MgGa2SiN4 (space group I-42m) (at 9 GPa) was studied in r2SCAN, where its volume per atom equals 10.5 A^3/atom. CuZnGe (space group F-43m, No. 216) was studied in r2SCAN, where its frequency of the lowest Γ-point optical mode (negative values denote imaginary frequencies) equals 144.7 1/cm, its λ equals 0.483 and its mean free path of electrons at 300 K equals 11.73 nm. Within PET-OMat-S (machine-learned potential), VCoSi (space group F-43m, No. 216) ((001)-plane biaxial strain: +2.4%, cell clamped out of plane) is found to have a strain energy per atom of 19.68 meV atom⁻¹ and a mean in-plane stress (negative in compression) of 9.390 GPa. Within r2SCAN+D3(BJ), Sn3GeS2Se6 (space group P3m1) (+1.2% uniaxial strain along [1-100]) is found to have a frequency of the lowest Γ-point optical mode (negative values denote imaginary frequencies) of 15.68 1/cm. Na5BiF8 (space group C2/m, No. 12) (in the Ag5BiF8 lattice) was studied in HSE06+BSE, where its binding energy of the first direct exciton equals 2.445 eV, its energy of the first bright exciton equals 3.696 eV and its n_BSE(589 nm) equals 1.552. F (fluorine) (space group R-3m, No. 166) (3 GPa) was studied in HSE06+D3, where its frequency of the lowest Γ-point optical mode (negative values denote imaginary frequencies) equals 30.32 1/cm. Within r2SCAN+SOC, CrB-type YGe (space group Cmcm) (-3.6% uniaxial strain along [100], other dimensions held) is found to have a N(E) within ~0.2 eV of EF of 0.484 states/eV per atom, a Fermi-surface average of vF of 4.709 10⁵ m/s and a σ_uniaxial (tensile > 0) of -6.435 GPa. Within r2SCAN, C15 TaV2 (space group Fd-3m, No. 227) (under biaxial strain of +0.8% in the (111) plane) is found to have a N(E) within ~0.2 eV of EF of 1.529 states/eV per atom, a strain energy per atom of 0.456 meV atom⁻¹ and a mean in-plane stress (negative in compression) of 1.084 GPa.